harmonic transition-state theory on r2SCAN+rVV10//rev-vdW-DF2 predicts that the reaction Si(CH3)2(N(C(CH3)(NCH3))(CH3))* → Me-amd* + Si(CH3)2* on Ru(0001) (Me-amd: N,N'-dimethylacetamidinate) (remark: the same calculation in rev-vdW-DF2 missed its lab check on barriers) has a log10(k1/s⁻¹), forward step, T = 200 °C of 9.8, a log10(k1/s⁻¹), forward step, T = 300 °C of 10.6, a log10(k1/s⁻¹), forward step, T = 400 °C of 11.1 and a log₁₀(k_−1/s⁻¹), reverse step, per site with θ = 1 for each reacting adsorbate, T = 300 °C of 6.1.
harmonic transition-state theory on RPBE//rev-vdW-DF2 predicts that the elementary step CCC(C)O* + * → CCO* + C2* on Mo(110) has a log10(k1/s⁻¹), forward step, T = 200 °C of 12.6, a log10(k1/s⁻¹), forward step, T = 300 °C of 12.9, a log10(k1/s⁻¹), forward step, T = 400 °C of 13.1 and a log₁₀(k_−1/s⁻¹), reverse step, per site with θ = 1 for each reacting adsorbate, T = 300 °C of 3.0.